DFT results

Calculations on ilmenite-type CuVO3 (No. 148) (gap: HSE06, wavelength: 240, period: 100, width: 30, height: 150) with Meep, on r2SCAN+U with the gap of HSE06 yield a wire-grid polarizer extinction ratio at 240 nm of 39.4 dB and a WGP transmittance at 240 nm of 41 %.